DFT results

the Σ43 (335)[1-10] symmetric tilt grain boundary in fcc Al by DFT (PBEsol) (remark: the same calculation in r2SCAN missed its lab check) → grain boundary energy 0.465 J/m^2
Σ33 [1-10] symmetrical tilt boundary on the (441) plane in b.c.c. tantalum by DFT (PBEsol) (remark: the same calculation in r2SCAN missed its lab check; may depend on the cell's size) → grain boundary energy 1.331 J/m^2
asymmetric 55.9° tilt grain boundary about [110], (-1 1 11)/(-7 7 5) in bcc Mo by RPBE (remark: not checked against measurements) → grain boundary energy 1.88 J/m^2
asymmetric 52.2° grain boundary (5 -11 3)/(-5 -9 7) (Σ31) in CsCl-type RuAl by RPBE (remark: not checked against measurements; a lower structure may exist) → grain boundary energy 1.54 J/m^2
Σ77 (645)[11-2] symmetric tilt grain boundary in bcc W by RPBE (remark: the same calculation in r2SCAN missed its lab check) → grain boundary energy 2.414 J/m^2
fcc Cu Σ9 (771)/(-5-57) [1-10] asymmetric tilt GB by RPBE (remark: the same calculation in r2SCAN missed its lab check; a lower structure may exist; may depend on the cell's size) → grain boundary energy 0.673 J/m^2
Σ3 (112)[1-10] symmetric tilt grain boundary in bcc Fe by DFT (PBEsol) (remark: the same calculation in r2SCAN missed its lab check; sensitive to the k-points) → grain boundary energy 0.545 J/m^2
the Σ3 (111)[1-10] symmetric tilt grain boundary in fcc Rh by DFT (PBEsol) (remark: the same calculation in r2SCAN missed its lab check; sensitive to the k-points) → grain boundary energy 0.122 J/m^2
the asymmetric 90.0° tilt grain boundary about [110], (-1 1 0)/(0 0 -1) in CsCl-type NiAl by DFT (r2SCAN) (remark: not checked against measurements) → grain boundary energy 1.27 J/m^2
the Σ17 (223) twin boundary in B20 CoSi by DFT (r2SCAN) (remark: not checked against measurements; r2SCAN probably overstates its magnetism; a lower structure may exist) → grain boundary energy 1.492 J/m^2, excess volume per unit area 0.35 angstrom
Σ13 (31-40) twin boundary in WC-type MoP by DFT (r2SCAN) (remark: not checked against measurements) → grain boundary energy 1.245 J/m^2, excess volume per unit area 0.14 angstrom
the (213) twin boundary in C11b MoSi2 by RPBE (remark: not checked against measurements) → grain boundary energy 0.947 J/m^2
Σ3 (55-1)/(117)[1-10] asymmetric tilt grain boundary in fluorite NiSi2 by DFT (r2SCAN) (remark: not checked against measurements) → grain boundary energy 0.763 J/m^2, excess volume per unit area 0.35 angstrom
Σ13 symmetric tilt grain boundary with boundary plane (31-40) and tilt axis [0001] in AlB2-type TiB2 by DFT (r2SCAN) (remark: not checked against measurements) → grain boundary energy 2.847 J/m^2, excess volume per unit area 0.11 angstrom
the Σ17 (223)[1-10] symmetric tilt grain boundary in diamond-cubic C by hybrid DFT (HSE06) (remark: not checked against measurements; a lower structure may exist) → grain boundary energy 2.628 J/m^2
Σ21 (541)[-111] symmetric tilt grain boundary in CsCl-type IrAl by DFT (PBEsol) (remark: not checked against measurements) → grain boundary energy 1.260 J/m^2
(-3 3 -4)/(0 3 -1) asymmetric boundary (misorientation angle 60°) in CuAl2 (θ) by DFT (r2SCAN) (remark: not checked against measurements; sensitive to the k-points) → grain boundary energy 0.3 J/m^2
the asymmetric 48.9° grain boundary (1 -4 0)/(-10 -2 7) (Σ51) in fluorite CoSi2 by DFT (PBEsol) (remark: not checked against measurements) → grain boundary energy 1.36 J/m^2
Σ17(410)[001] STGB in diamond-cubic Ge by DFT (r2SCAN) (remark: not checked against measurements) → grain boundary energy 0.572 J/m^2, excess volume per unit area 0.13 angstrom
the (302)[010] symmetric tilt grain boundary in rutile TiO2 by DFT (r2SCAN) (remark: not checked against measurements; may depend on the cell's size; a lower structure may exist; the boundary is a wide layer) → grain boundary energy 1.169 J/m^2, excess volume per unit area 0.59 angstrom
Σ21 (4-21)[11-2] symmetric tilt grain boundary in bcc Nb by DFT (PBEsol) (remark: the same calculation in r2SCAN missed its lab check) → grain boundary energy 1.289 J/m^2
(32-54) twin in hcp Ru by RPBE (remark: the same calculation in r2SCAN missed its lab check) → grain boundary energy 1.985 J/m^2
the Σ9 (111)/(-1-15)[1-10] asymmetric tilt grain boundary in diamond-cubic Si by hybrid DFT (HSE06) (remark: not checked against measurements) → grain boundary energy 0.716 J/m^2
asymmetric 52.2° grain boundary (3 -4 0)/(2 -11 10) (Σ75) in CsCl-type RhAl by DFT (r2SCAN) (remark: not checked against measurements) → grain boundary energy 1.72 J/m^2
Σ3 (110) twist grain boundary in fcc Ir by RPBE (remark: the same calculation in r2SCAN missed its lab check) → grain boundary energy 1.195 J/m^2
Σ35 (513)[11-2] symmetric tilt grain boundary in fcc Ag by DFT (PBEsol) (remark: the same calculation in r2SCAN missed its lab check) → grain boundary energy 0.548 J/m^2
the Σ5 (310)[001] symmetric tilt grain boundary in bcc V by DFT (r2SCAN) (remark: this method missed its lab check) → grain boundary energy 1.2 J/m^2, excess volume per unit area 0.14 angstrom
Σ11 (332)[1-10] symmetric tilt grain boundary in L12 Al3Sc by RPBE (remark: not checked against measurements; a lower structure may exist; may depend on the cell's size) → grain boundary energy 0.764 J/m^2
the asymmetric 48° grain boundary (0 -1 0)/(3 -2 0) in δ-Ni2Si by DFT (r2SCAN) (remark: not checked against measurements; may depend on the cell's size) → grain boundary energy 0.95 J/m^2
the (-121) twin boundary in monoclinic ZrO2 by hybrid DFT (HSE06) (remark: not checked against measurements; a lower structure may exist) → grain boundary energy 1.555 J/m^2
the (22-41) twin boundary in WC-type WC by RPBE (remark: not checked against measurements) → grain boundary energy 3.840 J/m^2
m-HfO2 (121) twin boundary by DFT (PBEsol) (remark: not checked against measurements) → grain boundary energy 1.397 J/m^2